Within r2SCAN, an O atom (bonded to 1 In, 1 Ga and 1 Zn; 2.11 Å from the defect) at an O vacancy (charge +2; the missing O was bonded to 2 In, 1 Ga and 1 Zn; nearest metals Zn at 1.9 Å, Ga at 2.0 Å, In at 2.3 Å, In at 3.1 Å and In at 3.6 Å) in InGaZnO4 (amorphous, low density, 5.24 g/cm³) (remark: not checked against measurements; a learned potential made the glass; includes a lasting rearrangement of the glass; without the cell's charged background, about 0.2 eV higher per unit of positive charge; with the core hole its sign may differ) is found to have an O 1s BE shift (initial state only) vs. mean O BE of the defect-free film of -0.15 eV and an O 1s binding energy shift in the initial-state approximation, relative to the same atom without the defect of 0.02 eV.